Computed values

| compound | space group | functional | remark | ΔH$_f$ [eV/atom] |
|---|---|---|---|---|
| Zn$_4$Hg$_3$Te$_7$ | Cm, No. 8 | WC | doubtful: it includes the strain energy of another functional's geometry | -0.28 |